Calculated properties

1. α-ruthenium triiodide [#148], freestanding sheet, number of layers: 3: TM density of states within about 0.2 eV of the Fermi level 1.127 states/eV per atom
2. TaCu4Zn5 [#123], neutral Cu(Zn) defect (site 1 of 3), 40 atoms per supercell: BEEF-vdW density of states within about 0.4 eV of the Fermi level 0.300 states/eV per atom
3. Zr2MnRh(1 1 0) [#123], t_film = 11.3 Å: HSE06 (remark: doubtful) work function 3.92 eV
4. W2MoCrN4 [P-6m2]: SevenNet-0 (machine-learned potential) volume 10.1 Å³ per atom
5. MgTiTa [#129], Al(Mg) defect, 12.5% Al doping: r2SCAN density of states within about 0.4 eV of the Fermi level 0.886 states/eV per atom
6. Li2Sc2Ti3RuO12 [P1]: r2SCAN (remark: doubtful: the cell and its end members may not have kept one structure) energy of mixing from LiScTi2O6 and LiScRu2O6 in the Pmc21 structure 4.659 meV/atom
7. ZrFeSb [#186]: HSE06 net moment 0.65 μB per atom
8. TaNb3Ni12 [#71]: MACE-MPA-0 (machine-learned potential) volume 12.5 Å³ per atom
9. corundum-type Ti2O3 [R-3c]: PBEsol+DMFT largest lasting moment of a d shell in the paramagnet 0.170 μB, largest instantaneous moment of a d shell 1.330 μB
10. SbTeCl [#156], neutral Te(Cl) defect, 27 atoms per supercell: DD-PBE0 net spin moment of the cell 1 μB, largest spin moment on one atom 0.342 μB
11. Cu2AlBS4 [#82]: HSE06 calculated band gap 3.02 eV
12. Ba2InO4 [I4/mmm]: r2SCAN volume 16.9 Å³ per atom